Formula; Symmetry; System; Theory; Remark; Result
TiSi2; I4/mmm; -; rSCAN; -; "density of states within about 0.2 eV of the Fermi energy 0.698 states/eV per atom; average v_F 4.830 10⁵ m/s"
alpha-Sr2VO4; I4/mmm; -; DFT (PBEsol); -; "density of states within about 0.2 eV of the Fermi energy 0.325 states/eV per atom; spin polarization ratio near the Fermi energy 82.52 %; maximum atom-resolved spin moment 0.588 μB"
CaGeCO; R3m; -; DFT (PBEsol); -; "density of states within about 0.2 eV of the Fermi energy 1.097 states/eV per atom; average v_F 1.679 10⁵ m/s"
rocksalt zirconium monocarbide; Fm-3m; under uniaxial strain of +1.5% in the [001] direction; DFT (PBEsol); -; "density of states within about 0.2 eV of the Fermi energy 0.156 states/eV per atom; average v_F 5.480 10⁵ m/s"
PbSn; Pm-3m; -; DFT (r2SCAN); -; "density of states within about 0.2 eV of the Fermi energy 0.602 states/eV per atom; average v_F 12.92 10⁵ m/s; energy difference ΔE with respect to the I-4m2 phase 38.99 meV per atom"
PdPt3SiGe3; Pm; under biaxial strain of -1.6% in the (010) plane; PBE+rVV10L; -; density of states within about 0.2 eV of the Fermi energy 0.240 states/eV per atom
AlBSb2; R3m; ε_biax = +2.25% in the (0001) plane, all other strains zero; DFT (PBEsol); -; "density of states within about 0.2 eV of the Fermi energy 0.046 states/eV per atom; E_strain 10.44 meV per atom; average in-plane stress (σ_xx + σ_yy)/2 (tensile > 0) 3.080 GPa"
MnFePt2; P2/m; at the lattice parameters of MnFeCo2; DFT (PBE); doubtful; density of states within about 0.2 eV of the Fermi energy 0.968 states/eV per atom